crystal; symmetry; method; result
Ce3AgGeS7; P63; r²SCAN; electron effective mass along c 18 mₑ
SnNbO4; Cm; r²SCAN; "out-of-plane (⊥ ab) electron effective mass m* 1.2 mₑ; m_e*[010] 1.5 mₑ; electron effective mass m_e* along the a direction 38 mₑ"
NaO8P2Pu; C2/m, monoclinic; r²SCAN; m_e*[010] 16 mₑ
Na2Cu2NpSe4; C2/m; r²SCAN; "conduction-band effective mass at 2° from the a axis 2.9 mₑ; m_e*[010] 3.7 mₑ; electron effective mass at 2° from the normal to the ab plane 14 mₑ"
Ca2CdN2; I4/mmm, tetragonal; r²SCAN; electron eff. mass (ab plane) 0.57 mₑ
C8H14O10S2; P21; r2SCAN+rVV10; m_e*[010] 1.7 mₑ
BiGeLaO5; Pbca, orthorhombic; r²SCAN; "electron effective mass along c 0.57 mₑ; electron effective mass m_e* along the a direction 0.57 mₑ; m_e*[010] 0.65 mₑ"
NaO8Se2Tl; C2/m, monoclinic; r²SCAN; "m_e*[010] 0.41 mₑ; conduction-band effective mass 3° off the bc-plane normal 0.64 mₑ; electron effective mass at 3° from the c axis 0.98 mₑ"
Li3NbO4; Pmn21, orthorhombic; r²SCAN; "electron effective mass along c 4.2 mₑ; m_e*[010] 7.0 mₑ; electron effective mass m_e* along the a direction 12 mₑ"
K3Se4Ta; Pnma, orthorhombic; r2SCAN+rVV10; "electron effective mass m_e* along the a direction 1.9 mₑ; electron effective mass along c 2.5 mₑ; m_e*[010] 3.4 mₑ"
In2S3; P61, hexagonal; r2SCAN+rVV10; "electron eff. mass (ab plane) 0.23 mₑ; electron effective mass along c 0.25 mₑ"
Ga2O12Se3; R-3, rhombohedral; r²SCAN; "electron eff. mass (ab plane) 0.53 mₑ; electron effective mass along c 0.53 mₑ"